substitutional fluorine impurity (F_O) in amorphous InGaZnO4 prepared by melt quenching at 3 K/ps, at an O site originally bonded to Ga at 1.84 Å, In at 2.06 Å, In at 2.12 Å | r²SCAN (remark: a learned potential made the glass; not checked against measurements; one site in one model; in a larger cell the conduction band may take its electrons) | transition level (−1/+1) below Ec: -1.01 eV